Computed values

Tetrakis(ethylmethylamido)hafnium adsorbed on a full inhibitor layer of ethanol (bound by EtOH → C2H5O* + ½ H2; 5.7 per nm²), less one molecule per cell, on clean Ru(0001) (1.57 nm² supercell) was studied in r2SCAN+rVV10, where its minimum molecule–inhibitor H–H distance equals 2.21 Å, its vertical position of the precursor's Hf atom relative to the topmost non-hydrogen atom of the unperturbed layer, positive above equals 3.6 Å and its net Bader charge of the adsorbed molecule equals 0.01 e. Within r2SCAN+rVV10, bis(tert-butylimido)bis(dimethylamido)molybdenum adsorbed on a full inhibitor layer of acetylacetone (enol) (bound by Hacac → C5H7O2* + ½ H2; 2.7 per nm²) on clean W(110) (1.48 nm² supercell) is found to have a minimum molecule–inhibitor H–H distance of 2.28 Å, a vertical position of the precursor's Mo atom relative to the topmost non-hydrogen atom of the unperturbed layer, positive above of 3.8 Å and a net Bader charge of the adsorbed molecule of 0.01 e. Within r2SCAN+rVV10, (cyclopentadienyl)tris(dimethylamido)hafnium adsorbed on a full inhibitor layer of trimethoxy(propyl)silane (bound by Si(nPr)(OMe)3 + H* → SiC5H13O2* + CH4O; 2.8 per nm²) on amorphous SiO2 with 4.1 OH per nm² (1.45 nm² cell) (remark: one patch of a glass that a learned potential made; the slab has a lower form) is found to have a minimum molecule–inhibitor H–H distance of 2.17 Å, a vertical position of the precursor's Hf atom relative to the topmost non-hydrogen atom of the unperturbed layer, positive above of 2.6 Å and a net Bader charge of the adsorbed molecule of 0.01 e. (cyclopentadienyl)tris(dimethylamido)hafnium adsorbed on a full inhibitor layer of hexanethiol (bound by HexSH → C6H13S* + ½ H2; 6.1 per nm²), less one molecule per cell, on clean Cu(111) (1.48 nm² supercell) was studied in r2SCAN+rVV10, where its minimum molecule–inhibitor H–H distance equals 2.15 Å, its vertical position of the precursor's Hf atom relative to the topmost non-hydrogen atom of the unperturbed layer, positive above equals 3.2 Å and its net Bader charge of the adsorbed molecule equals 0.01 e. Within r2SCAN+rVV10, methoxo(methyl)bis(methylcyclopentadienyl)hafnium adsorbed on a full inhibitor layer of trimethoxy(propyl)silane (bound by Si(nPr)(OMe)3 + H* → SiC5H13O2* + CH4O; 2.5 per nm²) on amorphous HfO2 with 6.7×10¹⁴ OH/cm² (1.19 nm² supercell) (remark: one patch of a glass that a learned potential made) is found to have a minimum molecule–inhibitor H–H distance of 2.08 Å, a vertical position of the precursor's Hf atom relative to the topmost non-hydrogen atom of the unperturbed layer, positive above of 1.8 Å and a net Bader charge of the adsorbed molecule of 0.01 e.